Simulation summary

We ran GGA-PBEsol on tetragonal Sc<sub>5</sub>Co<sub>4</sub>Sb (space group P4/mmm, no. 123) (opposite spins on successive (110) layers) (remark: doubtful) and found that its largest atomic spin magnetic moment is 0.269 μ_B.

When monoclinic Cd<sub>3</sub>Zn<sub>3</sub>SeTe<sub>5</sub> (space group P2/m, no. 10) (under 4.5 GPa pressure) is calculated with GGA-PBEsol, the density of states within about 0.4 eV of the Fermi energy is 0.362 states/eV per atom.

We ran MS1 on rhombohedral Zn<sub>5</sub>HgSSe<sub>5</sub> (space group R3, no. 146) (constrained to the Cd<sub>5</sub>HgSSe<sub>5</sub> lattice) and found that its calculated E<sub>g</sub>^dir is 0.649 eV.

We ran PET-OMAD-S (machine-learned potential) on monoclinic LaSc<sub>6</sub>GaN<sub>8</sub> (space group C2/m, no. 12) and found that its E<sub>f</sub> is -1.60 eV/atom.